formula	case	method	remark	transition level ε(0/-) measured from the VBM [eV]	transition level ε(0/-) measured down from the CBM [eV]	measured
aluminum nitride	point defect Mn_Al, μ_tot(q = 0) = 4 μB, μ_tot(q = -1) = 5 μB	DFT (r2SCAN)	this method missed its lab check	2.08	2.82	AlN (P63mc): defect level above the valence band 2.6 eV (for Mn, deep acceptor, photoionization absorption bands)